First-principles data

* Sn2GeTe3 [P-3m1], +2.4% uniaxial strain along [1-100]: GGA-PBE elastic strain energy 3.123 meV per atom, uniaxial stress (tension positive) 1.420 GPa
* TlScF4 [P4/mmm, No. 123], +3% strain along [001], no Poisson relaxation: GGA-PBEsol elastic strain energy 2.916 meV per atom, uniaxial stress (tension positive) 1.856 GPa